Calculated properties

[LDA] alpha-PbF2 in Pnma, (010) surface, 5.8 Å film: electron affinity (EA) = 2.06 eV
[PBEsol] chalcopyrite CuInSe2 in I-42d, (110) surface, 4.1 Å film: electron affinity (EA) = 4.02 eV; vs experiment: CuInSe2 (chalcopyrite, I-42d): electron affinity = 4.48 eV
[PBEsol] monoclinic ordered Sc₀.₅In₀.₂₅Ga₀.₂₅N (010) in P2₁/m, #11, 6.3 Å film: electron affinity (EA) = 3.46 eV
[PBEsol] ZrTiO4 in Pmma, (100) surface, 7.8 Å film: electron affinity (EA) = 4.30 eV
[r2SCAN] Ga2AlNP2 in Imm2, (100) surface, 7.2 Å film: electron affinity (EA) = 4.48 eV
[PBE] ordered Cd₀.₅Hg₀.₅S, slab cut parallel to the (112̄0) plane, about 8 Å thick ({110} on the underlying cubic axes), with Te for the outermost S: electron affinity (EA) = 4.14 eV
[rev-vdW-DF2] 3R-MoSe₂, isolated sheet, 2 layers (remark: doubtful): electron affinity (EA) = 4.14 eV
[PBEsol] InP, slab cut parallel to the (110) plane, about 8 Å thick, with Sb for the outermost P: electron affinity (EA) = 3.80 eV
[r2SCAN] trigonal InGaNAs (112̄0) in P3m1, #156, 7.5 Å film: electron affinity (EA) = 4.41 eV
[PBE+D3(BJ)] rhombohedral ordered Cd₀.₅Zn₀.₅S (112̄0) in R3m, #160, 8.0 Å film: electron affinity (EA) = 4.08 eV
[HSE06@PBE] monoclinic ordered Ge₀.₅Si₀.₅O₂ (001) in P2₁, #4, 21.1 Å film: electron affinity (EA) = 4.69 eV
[PBE+SOC] cubic ordered Sn₀.₅Ge₀.₅ (110) in F4̄3m, #216, 4.3 Å film, hydrogen-capped: electron affinity (EA) = 3.35 eV
[PBE+D3(BJ)] monoclinic Sb₃GaSe₂Te₄ in Cm, #8, isolated sheet, 2 layers (remark: doubtful): electron affinity (EA) = 4.50 eV
[PBE+D3(BJ)] triclinic Re₃Se₄Cl in P1̄, #2, isolated sheet, 1 layer: electron affinity (EA) = 5.13 eV
[r²SCANh+D4] alpha-CdSO4 in Pmn21, (100) surface, 13.0 Å film: electron affinity (EA) = 3.97 eV
[LDA] orthorhombic CsPbBr3 in Pnma, (010) surface, 6.8 Å film: electron affinity (EA) = 2.41 eV